Simulation summary

trigonal Cs3RbK2Sb2(11-20) surface (space group P3m1), 12.3 Å film / DFT-PBEsol / calculated minimum direct energy gap 0.284 eV
HfNAt, C_{N} center in a sheet, 1 in 8 / DFT-PBEsol / substitution energy E_sub 3.62 eV
Zr2Pd4ZnAl (space group P-3m1), Co substituting for Pd (next to 4 Pd, 3 Zn and 4 Zr), 1 in 16 / AM05 (remark: doubtful: it includes the strain energy of another functional's geometry) / substitution energy E_sub 0.92 eV
CaBe2Ge2-type ThCo2P2(100) surface, 6.0 Å film / DFT-PBEsol / avg. NN distance rNN 2.337 angstrom / film thickness (nucleus to nucleus) 4.327 angstrom / minimum interatomic distance 2.158 angstrom
Ru3Ga2Al (space group Cmmm), (100) surface, 8.4 Å film / DFT-PBEsol / workfunction 4.79 eV
Ir5Sn7 (space group I4mm), Bi substituting for Sn (site 1 of 3), 1 in 21 / SevenNet-0 (machine-learned potential) / substitution energy E_sub 0.71 eV
monoclinic KAs2 (space group C2/m) / DFT-r2SCAN / harmonic mean of the directional hole effective masses 0.522 m_0
In8Te2Se3S3 (space group Cm), sheet, 2 layers / DFT (LDA) / electron effective mass 0.17 m_0